Simulation summary

formula, space group, functional, result
monoclinic Fe2Co3Pt4, C2/m, DFT-r2SCAN, mean Bader charge on iron atoms 0.80 e; mean Bader charge on cobalt atoms 0.42 e; mean Bader charge on platinum atoms -0.71 e
tetragonal HfMoN, P4/nmm, DFT-r2SCAN, mean Bader charge on hafnium atoms 2.01 e; mean Bader charge on molybdenum atoms -0.12 e; mean Bader charge on nitrogen atoms -1.88 e
NASICON-type magnesium titanium phosphate, -, DFT-r2SCAN, mean Bader charge on magnesium atoms 1.80 e; mean Bader charge on titanium atoms 2.46 e; mean Bader charge on phosphorus atoms 3.91 e; mean Bader charge on oxygen atoms -1.46 e
tetragonal YSn3, I4/mmm, DFT-r2SCAN, mean Bader charge on yttrium atoms 1.53 e; mean Bader charge on tin atoms -0.51 e
α-Hf2O(PO4)2, C2/m, DFT-r2SCAN, mean Bader charge on hafnium atoms 2.82 e; mean Bader charge on phosphorus atoms 3.91 e; mean Bader charge on oxygen atoms -1.50 e
monoclinic Sr3Ga2S6, C2/c, DFT-r2SCAN, mean Bader charge on strontium atoms 1.58 e; mean Bader charge on gallium atoms 1.29 e; mean Bader charge on sulfur atoms -1.22 e
orthorhombic Cs2ZnI2Br2, Ama2, r2SCAN+rVV10, mean Bader charge on cesium atoms 0.84 e; mean Bader charge on zinc atoms 0.91 e; mean Bader charge on iodine atoms -0.61 e; mean Bader charge on bromine atoms -0.68 e
trigonal Bi4As2S3, P-3m1, r2SCAN+rVV10, mean Bader charge on bismuth atoms 1.05 e; mean Bader charge on arsenic atoms -0.83 e; mean Bader charge on sulfur atoms -0.84 e
trigonal Ti4Ga2CO, P-3m1, DFT-r2SCAN, mean Bader charge on titanium atoms 1.39 e; mean Bader charge on gallium atoms -1.00 e; mean Bader charge on carbon atoms -2.06 e; mean Bader charge on oxygen atoms -1.52 e
orthorhombic Ca2Fe2O5 (dicalcium ferrite), Fmmm, r2SCAN+U, mean Bader charge on calcium atoms 1.59 e; mean Bader charge on iron atoms 1.81 e; mean Bader charge on oxygen atoms -1.36 e
Li2ZnW2O8, P-1, DFT-r2SCAN, mean Bader charge on lithium atoms 0.91 e; mean Bader charge on zinc atoms 1.45 e; mean Bader charge on tungsten atoms 3.09 e; mean Bader charge on oxygen atoms -1.18 e
cubic MoMn4Ru, F-43m, DFT-r2SCAN, mean Bader charge on molybdenum atoms 0.33 e; mean Bader charge on manganese atoms 0.08 e; mean Bader charge on ruthenium atoms -0.66 e
monoclinic BaCuTaS4, P21/m, r2SCAN+rVV10, mean Bader charge on barium atoms 1.57 e; mean Bader charge on copper atoms 0.45 e; mean Bader charge on tantalum atoms 1.98 e; mean Bader charge on sulfur atoms -1.00 e
orthorhombic Cs2TlCuBr4, Cmcm, r2SCAN+rVV10, mean Bader charge on cesium atoms 0.84 e; mean Bader charge on thallium atoms 0.65 e; mean Bader charge on copper atoms 0.51 e; mean Bader charge on bromine atoms -0.71 e
tetragonal Fe2WAl, P4/mmm, DFT-r2SCAN, mean Bader charge on iron atoms -0.79 e; mean Bader charge on tungsten atoms 0.19 e; mean Bader charge on aluminum atoms 1.38 e
monoclinic RbRh(SO4)2, C2/m, DFT-r2SCAN, mean Bader charge on rubidium atoms 0.92 e; mean Bader charge on rhodium atoms 1.58 e; mean Bader charge on sulfur atoms 4.06 e; mean Bader charge on oxygen atoms -1.33 e